{"formula": "monoclinic CsRb2CrCl8", "sg": "P2/m, no. 10", "xc": "r2SCAN+U+rVV10", "formation enthalpy [eV/atom]": -1.60}
{"formula": "orthorhombic CrNi5Pt6", "sg": "Immm, no. 71", "xc": "DFT (r2SCAN)", "(ρλ)_max (worst transport axis) [×10⁻¹⁶ Ω m²]": 7.47, "degree of spin polarization of the current [%]": 1}
{"formula": "LaNiRhSnP", "sg": "P4/nmm", "xc": "DFT (r2SCAN)", "volume-normalised absorption cross-section of a small spherical particle in water over 400–700 nm [μm²/μm³]": 15, "volume-normalised absorption cross-section of a small spherical particle in water over 700–1350 nm [μm²/μm³]": 5.1}
{"formula": "monoclinic PdPt8B5", "sg": "C2/m, no. 12", "xc": "DFT (r2SCAN)", "CIELAB lightness L*": 74, "CIELAB a*": 2, "yellowness (b*)": 1, "CIELAB chroma C*": 2}
{"formula": "orthorhombic CaMnO(BO3)", "sg": "Pnma, no. 62", "xc": "r2SCAN+U", "∂Eg/∂p [meV/GPa]": 3.9, "theoretical band-gap deformation potential dE_g/d ln V [eV]": -0.46, "theoretical dE_g^dir/d ln V [eV]": -1.15, "log-log slope of magnetic moment versus volume": 0.14, "bulk modulus [GPa]": 116}
{"formula": "orthorhombic LaAu4Al", "sg": "Cmmm, no. 65", "xc": "DFT (r2SCAN)", "ε2^inter(0.5 eV)": 87, "ε2^inter(0.75 eV)": 47, "ε2^inter(1 eV)": 27, "ε2^inter(1.25 eV)": 20, "ε2^inter(1.5 eV)": 16, "ε2^inter(2 eV)": 9.7}
{"formula": "tetragonal YMo2Al4", "sg": "I4/mmm, no. 139", "xc": "DFT (r2SCAN)", "closest Al–Al contact distance [Å]": 2.61, "closest Mo–Mo contact distance [Å]": 2.67, "Y–Al nearest-neighbor distance [Å]": 2.91}
{"formula": "rhombohedral Zr2ZnGa3", "sg": "R-3m, no. 166", "xc": "DFT (r2SCAN)", "average Zr Bader charge [e]": 1.07, "average Zn Bader charge [e]": -0.41, "average Ga Bader charge [e]": -0.58}